Computed values

formula	space group	method	frequency of the lowest Γ-point optical mode (negative values denote imaginary frequencies) [cm-1]
cubic NaAgS	F-43m, #216	PET-OMAD-S (machine-learned potential)	100.2